Computed values

According to PBEsol, TaNi (space group P4/nmm) has an elastic constant C13 of 181.0 GPa, an elastic constant C33 of 342.5 GPa, an elastic constant C44 of 110.5 GPa, a Poisson's ratio (Hill average) of 0.332, a longitudinal speed of sound in a polycrystal of 4.950 km/s and a transverse speed of sound in a polycrystal of 2.480 km/s.

At the TPSSh level, Ge1 Sn1 Te2 (space group Cm, #8) shows a theoretical band gap of 0.57 eV.

At the PBEsol level, Bi1 Mg2 P1 Rb2 (space group P4mm, #99) shows a theoretical band gap of 0.60 eV.

According to PBEsol, Al1 Cu2 (space group C2/m, #12) (at the lattice parameters of Ag2Al) has a lowest optical phonon at the zone centre (negative if imaginary) of 50.06 cm⁻¹.

According to MS2, Be1 S2 Zn1 (space group R3m, #160) has a volume of 16.8 Å³ per atom.

According to HSE06, Pb5 S5 Se2 Sn2 (space group R3m, #160) has a theoretical smallest direct gap of 0.443 eV.

At the HSE06+BSE level, RbScO2 (space group P63/mmc) (at 3 GPa) shows a binding energy of the lowest direct exciton of 0.584 eV and a refractive index at 589 nm with excitons of 2.078.

At the r2SCAN level, 10H-SiC (space group P3m1, #156) (under an applied pressure of 16 GPa) shows a lattice constant a of 3.015 Å, a lattice constant c of 24.66 Å, a density of 3.429 g/cm³, a mean distance to the nearest neighbour of 1.846 Å, a shortest distance from Si to its first shell of neighbours of 1.845 Å and a longest distance from Si to its first shell of neighbours of 1.854 Å. Experimentally, SiC (10H, P3m1) at ambient pressure has a = 3.08, c = 25.18 Å. Experimentally, SiC (phase not stated) at ambient pressure has a density of 3.2 g/cm³ (fibre).